Formula; Symmetry; System; Theory; Remark; Result
rock salt ZnS; #225; -; RPBE; doubtful: it includes the strain energy of another functional's geometry; energy relative to the P63mc (form 1) structure 342.1 meV/atom
AlIn₃O₆; #146; (10-10) in-plane biaxial strain of -3%, no out-of-plane cell relaxation; PBE; doubtful; "hole mass (harmonic mean over directions) 2.093 m_e; energy relative to the unstrained cell 26.96 meV/atom"
β-NiAl; -; -; PBEsol; -; "density of states within about 0.2 eV of the Fermi level 0.412 states/eV per atom; mean Fermi velocity 7.036 10⁵ m/s"
TaNbC₂; #123; under uniaxial strain of +1.5% in the [110] direction, other dimensions fixed; PBEsol; -; lowest optical phonon at the zone centre (negative if imaginary) 173.3 cm⁻¹